Computed values

PBEsol + transition-state theory with r2SCAN vibrations run on titanium monosilicide (space group Pnma), at stoichiometry (remark: the same calculation in r2SCAN missed its lab check on diffusion in compounds; leaves out a mechanism that could be faster; a lower path may exist) finished: activation energy for net-transport (non-tracer) diffusion of Ti along the c axis at 300 °C = 5.86 eV, log10 of the mass-transport (non-tracer) diffusion coefficient of Ti along the c axis in cm²/s at 100 °C = -78.0, log10 of the mass-transport (non-tracer) diffusion coefficient of Ti along the c axis in cm²/s at 300 °C = -50.3, log10 of the mass-transport (non-tracer) diffusion coefficient of Ti along the c axis in cm²/s at 400 °C = -42.7
r2SCAN + transition-state theory with r2SCAN vibrations run on titanium disilicide (space group Fddd), 0.2 at.% Si-rich, lattice parameters ordered a < b < c (remark: this method missed its lab check on diffusion in compounds; leaves out a mechanism that could be faster; a lower path may exist) finished: Arrhenius activation energy of the b-axis net-transport diffusion coefficient (not the tracer one) of Ti at 300 °C = 4.30 eV, log₁₀ of the b-axis Ti diffusivity for net mass transport (not the tracer diffusivity) in cm²/s at 100 °C = -60.1, log₁₀ of the b-axis Ti diffusivity for net mass transport (not the tracer diffusivity) in cm²/s at 300 °C = -39.8, log₁₀ of the b-axis Ti diffusivity for net mass transport (not the tracer diffusivity) in cm²/s at 400 °C = -34.2, pre-exponential factor of the net-transport (non-tracer) diffusion coefficient of Ti along the b axis = 0.009 cm²/s, activation volume ΔV* of the net-transport diffusion coefficient of Ti along b (not the tracer coefficient) = 1.31 atomic volumes
PBEsol + transition-state theory with r2SCAN vibrations run on pentatitanium trisilicide (space group P63/mcm), at stoichiometry (remark: the same calculation in r2SCAN missed its lab check on diffusion in compounds; a lower path may exist) finished: activation energy for net-transport (non-tracer) diffusion of Ti along the c axis at 300 °C = 3.07 eV, log10 of the mass-transport (non-tracer) diffusion coefficient of Ti along the c axis in cm²/s at 100 °C = -41.6, log10 of the mass-transport (non-tracer) diffusion coefficient of Ti along the c axis in cm²/s at 300 °C = -27.1, log10 of the mass-transport (non-tracer) diffusion coefficient of Ti along the c axis in cm²/s at 400 °C = -23.1